HSE gives RbCaBr2Cl in No. 127 a calculated Eg (direct) of 5.93 eV, a calculated band gap including spin-orbit coupling of 5.77 eV and a calculated spin-orbit-corrected direct band-gap energy of 5.77 eV.